## MnAu2Sn6 [Immm]
DFT-PBEsol results
speed of sound (longitudinal, polycrystalline): 3.089 km/s
transverse sound velocity vt of the polycrystalline aggregate: 1.203 km/s
ΘD (elastic): 141.8 K

## Fe₅Co₃ [Im3̄m]
PBEsol+DMFT results
maximum dynamically screened moment of a d shell in the paramagnetic state: 2.170 μ_B
max. d-shell μ_inst: 2.535 μ_B

## InAl₂As₃ [Cc]
AM05 results
remark: doubtful: it includes the strain energy of another functional's geometry
formation energy from the elements: -0.36 eV per atom

## Na₂MgZrSe₄ [P2/m], neutral Na_Zr, 32 atoms per supercell
DFT-HSE06 results
calculated largest Eg near the Fermi energy: 2.006 eV
calculated ε(lowest unoccupied) − ε(highest occupied): 0.000 eV

## Ba₂SrBi₂ [P3̄m1]
DFT-PBEsol results
formation energy from the elements: -0.92 eV per atom

## VCr3 [Cmcm], (001) surface, 4.0 Å film
DFT-r2SCAN results
nearest-neighbor distance averaged over all atoms: 2.275 Å
extent of the slab's atomic coordinates along the surface normal: 2.014 Å
shortest nearest-neighbor distance: 2.237 Å

## PdAu₂Sn₂(001) [C2/c], 9.8 Å thick film
HISS results
calculated band-gap energy: 0.00 eV

## WTi₃C₄(100) [I4/mmm], 6.4 Å thick film
DFT-HSE06 results
remark: doubtful: it includes the strain energy of another functional's geometry
surface energy per unit area: 1.66 J m-2

## In₅GaP₃As₃ [Pm], Cd_In (site 2 of 5), site fraction 1/10
DFT-PBEsol results
remark: doubtful
total spin moment ms of the cell: 0.326 μ_B
largest local magnetic moment (spin contribution): 0.048 μ_B

## MgSc₂Hf(101̄0) [R3̄m], 4.6 Å thick film
DFT (LDA) results
remark: doubtful: it includes the strain energy of another functional's geometry
surface energy per unit area: 1.56 J m-2

## silver tetrathiophosphate [Pmn2₁], I_S (site 2 of 3), site fraction 1/16
DFT (LDA) results
total spin moment ms of the cell: 0.960 μ_B
largest local magnetic moment (spin contribution): 0.167 μ_B

## La2Zr2O7 [Fd-3m], Eu substituting for La, 1 in 8
DFT-r2SCAN results
energy of substitution: 1.59 eV

## GeSi7C7Sn [P3m1], Ga substituting for Si (site 4 of 7), 1 in 21
r2SCAN+D3(BJ) results
density of electronic states g(E) within roughly 0.4 eV on either side of the Fermi level: 0.065 states/eV per atom

## V5Mn6Si [Cmmm], (010) surface, 6.0 Å film
PET-OMat-S (machine-learned potential) results
surface energy per unit area: 3.02 J m-2

## AsOF [Cc], P_As, site fraction 1/12
DFT-HSE06 results
calculated largest Eg near the Fermi energy: 5.224 eV
calculated ε(lowest unoccupied) − ε(highest occupied): 5.224 eV

## SrAg2SiTe4 [I222], Sb substituting for Si, 1 in 4
r2SCAN+D4 results
calculated ε(lowest unoccupied) − ε(highest occupied): 0.000 eV